First-principles data

compound; symmetry; functional; remark; result
Pd₄Sn₁₂Y; Im3̄; r2SCAN; -; "plasma frequency 3.27 eV; rms Fermi velocity 5.13 ×10⁵ m/s; resistivity times mean free path 25.2 ×10⁻¹⁶ Ω m²"
NaO₇P₂Tl; P1̄; r2SCAN; -; "mean Bader basin volume (Na) 8.9 Å³; mean Bader basin volume (Tl) 15.2 Å³; mean Bader basin volume (P) 2.8 Å³; mean Bader basin volume (O) 15.5 Å³"
Ca₃Cu₄Mg₇; C2/m; r2SCAN; -; "reflectance (450 nm) 72 %; reflectance (550 nm) 83 %; reflectance (633 nm) 84 %; reflectance (650 nm) 85 %"
TaPd9Sb2; P4/mmm; r2SCAN; -; volume 16.0 Å³ per atom
HfO₅Y₂; C2/c; r2SCAN; -; "mean Bader basin volume (Y) 13.0 Å³; mean Bader basin volume (Hf) 10.0 Å³; mean Bader basin volume (O) 15.4 Å³"
Ba3Au2Bi2; C2/m; r²SCAN+rVV10; -; mean interband ε2 from 800 to 2500 nm 9.7
AsGa₂Ti₆; P6̄2m; r2SCAN; -; "mean Bader charge (Ti) 0.94 e; mean Bader charge (Ga) -1.77 e; mean Bader charge (As) -2.12 e"
DyFeGe₂O₇; C2/m; r²SCAN+U; elastically unstable; "elastic constant (C11) 256 GPa; elastic constant (C12) 113 GPa; elastic constant (C13) 96.1 GPa; elastic constant (C22) 140 GPa; elastic constant (C23) 68.8 GPa; elastic constant (C33) 200 GPa"
La₄Si₃; I4̄3d; r2SCAN; metallic, and in good metals electrons carry most of the heat; "bulk over shear modulus 1.67; longitudinal sound speed 4.23 km/s; transverse sound speed 2.44 km/s; mean sound speed 2.71 km/s; Debye temperature 262 K; minimum lattice thermal conductivity 0.53 W/(m K)"
NiZn₃; P6₃/mmc; r2SCAN; -; "plasma frequency 7.29 eV; rms Fermi velocity 8.22 ×10⁵ m/s; resistivity times mean free path 8.08 ×10⁻¹⁶ Ω m²; lowest plasma frequency 6.81 eV; highest plasma frequency 8.17 eV; resistivity times mean free path along best axis 6.81 ×10⁻¹⁶ Ω m²"
EuSc(BO3)2; R-3; r2SCAN; -; "mean Bader basin volume (Eu) 15.3 Å³; mean Bader basin volume (Sc) 8.3 Å³; mean Bader basin volume (B) 1.6 Å³; mean Bader basin volume (O) 14.3 Å³"
SrMnCl4; I41/amd; r²SCAN+U+rVV10 shifted to the HSE06 gap; -; "refractive index at 589 nm (across c) 1.67; refractive index at 589 nm (along c) 1.71"